DFT results

| Crystal | Symmetry | System | Method | Remark | Density of states within about 0.4 eV of the Fermi energy [states/eV per atom] |
|---|---|---|---|---|---|
| In₇Bi | P6̄m2 | - | PBE+D3 | doubtful: the k-mesh, or the interpolation on it, may be too coarse | 0.508 |
| TaNbN2 | P3m1 | Mo substituting for Ta (site 3 of 3), 16.7% Mo | LAK | - | 0.214 |
| NiSi₂ (nickel disilicide) | Fm3̄m | Co on the Ni site, 25% Co | GGA-PBE | doubtful | 0.188 |
| Zr₂SSeTe₂ | P3m1 | - | r²SCAN | - | 0.256 |